Calculations on TaGaAl2 (I4/mmm) with r²SCAN yield a density ρ of 8.09 g/cm³, an E_hull (compound itself excluded from the hull) of -18 meV atom⁻¹, an atomization energy per atom of 4.84 eV/atom and a density of states at the Fermi energy of 0.13 per eV per atom. Calculations on As2In5P2Sb(110) surface (C2, monoclinic) with r2SCAN+rVV10 yield a surface energy σ of 0.77 J m⁻². Calculations on interstitial H in ZnBeTe2 (Pmn21) with r2SCAN, against HSE06's band edges yield an E_C − E_D of 2.12 eV, a defect acceptor level above the valence band edge of 0.54 eV, a trap depth of the deepest defect level, relative to the nearest band edge of 0.54 eV and a H⁺ interstitial formation energy at the valence band edge of 1.51 eV. With r²SCAN, we obtain for FeCo7Al17Ge3 (Amm2) a density ρ of 4.99 g/cm³, an E_hull (compound itself excluded from the hull) of 51 meV atom⁻¹, an atomization energy per atom of 4.26 eV/atom and a density of states at the Fermi energy of 0.23 per eV per atom.